Computed values

r²SCAN run on hcp elemental cadmium (remark: doubtful) finished: mean carrier speed at the Fermi energy = 12.73 10⁵ m/s
PBEsol run on Au2PdZn (P4/mmm) (remark: doubtful) finished: mean carrier speed at the Fermi energy = 8.358 10⁵ m/s
HSE06 run on La2AgMg (Amm2) finished: mean carrier speed at the Fermi energy = 2.878 10⁵ m/s, G_Hill = 15.51 GPa, Young's modulus E in the Hill approximation = 40.40 GPa, Poisson's ratio (Voigt–Reuss–Hill average) = 0.302, polycrystalline longitudinal sound velocity = 3.101 km/s, aggregate shear-wave velocity VS = 1.652 km/s
r²SCAN+SOC run on Sr2OsGa (R3m) (remark: doubtful) finished: mean carrier speed at the Fermi energy = 3.585 10⁵ m/s
WC run on LiCu3 (Pmm2) (remark: doubtful) finished: mean carrier speed at the Fermi energy = 7.865 10⁵ m/s
vdW-DF-C09 run on Nb2CrRu (Fm-3m) (remark: doubtful) finished: mean carrier speed at the Fermi energy = 3.416 10⁵ m/s
LDA run on L12 CrPt3 (Pm-3m), ε_biax = -1.5% in the (001) plane (remark: doubtful) finished: mean carrier speed at the Fermi energy = 3.059 10⁵ m/s
WC run on InGa2Sn (P4/mmm) (remark: doubtful) finished: mean carrier speed at the Fermi energy = 11.11 10⁵ m/s
LDA run on V2CuSi (P4/mmm) (remark: doubtful) finished: mean carrier speed at the Fermi energy = 3.806 10⁵ m/s
PBEsol run on Sr2IrGa (R3m) (remark: doubtful) finished: mean carrier speed at the Fermi energy = 3.628 10⁵ m/s
r²SCAN run on MoNi (Pmma) (remark: doubtful) finished: mean carrier speed at the Fermi energy = 3.379 10⁵ m/s
PBEsol run on AuInAg2 (P4mm) (remark: doubtful) finished: mean carrier speed at the Fermi energy = 10.31 10⁵ m/s
PBEsol run on PtGa (P63/mmc) (remark: doubtful) finished: mean carrier speed at the Fermi energy = 10.27 10⁵ m/s
PBEsol run on BaSr (P63/mmc) (remark: doubtful) finished: mean carrier speed at the Fermi energy = 2.286 10⁵ m/s
r²SCAN run on Au3Cu (P4/mmm) (remark: doubtful) finished: mean carrier speed at the Fermi energy = 10.52 10⁵ m/s
r²SCAN run on ZnRh2Pt (I4/mmm) finished: mean carrier speed at the Fermi energy = 1.992 10⁵ m/s, direction-averaged ωp = 2.894 eV, unscreened plasma energy in the basal plane = 2.842 eV, ωp ∥ c = 2.996 eV, ρ0λ averaged over transport directions = 17.37 10⁻¹⁶ Ω m², basal-plane resistivity scaling figure of merit (ρ0λ) = 16.93 10⁻¹⁶ Ω m²
LDA+SOC run on MgSn (Pm-3m) (remark: doubtful) finished: mean carrier speed at the Fermi energy = 12.33 10⁵ m/s
PBEsol run on SrZn2In (F-43m) (remark: doubtful) finished: mean carrier speed at the Fermi energy = 9.929 10⁵ m/s
HSE06 run on PtCd (P4/nmm) (remark: doubtful) finished: mean carrier speed at the Fermi energy = 7.980 10⁵ m/s
rev-vdW-DF2 run on InAs (P4/nmm) finished: mean carrier speed at the Fermi energy = 4.816 10⁵ m/s
r²SCAN run on Ca2PdRh (Fm-3m), in the unit cell of Ca2PdAu (remark: doubtful) finished: mean carrier speed at the Fermi energy = 6.878 10⁵ m/s
SG4 run on PtAu3 (C2/m), (001) biaxial strain, ε∥ = +2.4%, ε⊥ = 0 finished: mean carrier speed at the Fermi energy = 7.319 10⁵ m/s, ΔE vs. the undeformed cell = 22.70 meV per atom, average in-plane normal stress (+ tensile, − compressive) = 8.720 GPa
HSE06 run on PtPd2Cd (P4/mmm) (remark: doubtful) finished: mean carrier speed at the Fermi energy = 6.591 10⁵ m/s
WC+SOC run on SrMg2La (P4/mmm) (remark: doubtful) finished: mean carrier speed at the Fermi energy = 2.722 10⁵ m/s